Calculated properties

formula & symmetry & case & theory & result \\
\hline
rhombohedral LaAlO3 & R-3c & N on O's site next to Si on Al's site & HSE06 & binding energy of the complex (isolated defects minus complex) for Fermi level in the middle of the gap 0.49 eV; binding energy of the complex (isolated defects minus complex) for Fermi level at the conduction band minimum 0.49 eV \\
theta-Al₂O₃ & - & oxygen monovacancy paired with hafnium replacing aluminum & PBE0 & binding energy of the complex (isolated defects minus complex) for Hf(Al)[+1] + V(O)[0] -> (Hf(Al)-V(O))[+1] 0.01 eV; binding energy of the complex (isolated defects minus complex) for Hf(Al)[0] + V(O)[0] -> (Hf(Al)-V(O))[0] 1.16 eV; binding energy of the complex (isolated defects minus complex) for Hf(Al)[-1] + V(O)[0] -> (Hf(Al)-V(O))[-1] 1.32 eV \\